Computed values

| Crystal | Case | Functional | Remark | ¹⁷O C_Q [MHz] | ηQ |
|---|---|---|---|---|---|
| amorphous In-Zn oxide (In:Zn = 5:1) | O atom (of a hydroxyl; neighbours In at 2.09 Å (which has 5 O), In at 2.16 Å (6 O); H at 0.978 Å; 0.98 Å from the defect) at an O vacancy holding two H (charge +2; as one H on metal and a hydroxyl; the missing O was bonded to 2 In and 1 Zn; nearest metals Zn at 1.8 Å, In at 2.2 Å, In at 2.5 Å, In at 3.4 Å and In at 3.4 Å) | DFT (r2SCAN) | such values missed their lab check; a learned potential made the glass | -5.68 | 0.82 |